DFT results

| Crystal | Case | Functional | Remark | Segregation energy from a substitutional site in bulk Al (negative if bound) [eV] |
|---|---|---|---|---|
| Ti impurity in the Σ5 (001) twist GB of fcc Al | Al-site substitution at the loosest site, GB area per solute 0.80 nm² | r2SCAN | this method missed its lab check; may depend on the cell's size | 0.15 |